First-principles data

| crystal | space group | system | functional | remark | result |
|---|---|---|---|---|---|
| BeY3CrS7 | P6_3 | - | TASK | not the ground state | maximum local spin moment 3.267 μB |
| Ti2GeN (11-20) surface | R-3m | 9.0 Å film | DFT (PBEsol) | - | specific surface energy 2.03 J m-2 |